First-principles data

Ba4TeI4 (C2/m), (001) surface, 10.3 Å film by BLYP -> workfunction 1.70 eV
CsSb2TlZn2 (P-3m1) by hybrid DFT (HSE06) -> theoretical band gap Eg 0.87 eV
S4TeZn5 (I-4) by MACE-MPA-0 (machine-learned potential) -> C44 40.91 GPa, Hill-averaged Poisson ratio 0.296, longitudinal sound speed in the polycrystalline material 4.760 km s⁻¹, polycrystalline shear wave velocity 2.561 km s⁻¹, elastic Debye temperature θD 304.5 K
GePt3Si3Ti (Pm), neutral antisite Ge on the Si sublattice (GeSi) (next to 5 Pt, 2 Si and 1 Ti), 32-atom cell by hybrid DFT (HSE06) -> near-Fermi-level density of states (DOS, window half-width ≈ 0.4 eV) 0.360 states/eV per atom